Simulation summary

VNi$_3$Se$_4$ (P$\bar{4}$3m, #215), neutral selenium vacancy (Vac$_{Se}$), pure-element reservoirs, 32-atom supercell by MACE-MPA-0 (machine-learned potential) => defect formation enthalpy ΔH$_f$ 2.9 eV
SnSi$_7$ (P2$_1$/m, #11), neutral copper interstitial (Cu$_{i}$), Si-rich limit, 32-atom supercell by HSE06 (remark: doubtful: it includes the strain energy of another functional's geometry) => defect formation enthalpy ΔH$_f$ 1.5 eV
LaTi$_2$AlO$_6$ (Pmc2$_1$, #26), neutral oxygen vacancy (V$_{O}$) (site 1 of 4), pure-element reservoirs, 40-atom supercell by LDA (remark: doubtful: it includes the strain energy of another functional's geometry) => defect formation enthalpy ΔH$_f$ 6.0 eV
SrPtPoO$_6$ (P312, #149), neutral oxygen vacancy (V$_{O}$), pure-element reservoirs, 27-atom supercell by HSE06 (remark: doubtful: the cell isn't fully relaxed) => defect formation enthalpy ΔH$_f$ 2.1 eV
TaNiGe (P$\bar{6}$2m, #189), neutral tantalum on the nickel site (Ta$_{Ni}$), pure-element reservoirs, 27-atom supercell by r2SCAN => defect formation enthalpy ΔH$_f$ 0.4 eV
RuI$_3$ (ruthenium(III) iodide) (P6$_3$/mcm, #193), neutral iodine on the ruthenium site (I$_{Ru}$), I-rich limit, 24-atom supercell by HSE06+D3(BJ) (remark: doubtful: it includes the strain energy of another functional's geometry) => defect formation enthalpy ΔH$_f$ -0.7 eV
HfNbTe$_4$ (P$\bar{3}$m1, #164), neutral niobium vacancy (V$_{Nb}$), pure-element reservoirs, 24-atom supercell by vdW-DF-cx (remark: doubtful: it includes the strain energy of another functional's geometry) => defect formation enthalpy ΔH$_f$ 2.2 eV
Ni$_4$AlGe (Pmc2$_1$, #26), neutral nickel vacancy (V$_{Ni}$) (next to 3 Al, 2 Ge and 8 Ni), pure-element reservoirs, 24-atom supercell by r2SCAN => defect formation enthalpy ΔH$_f$ 0.9 eV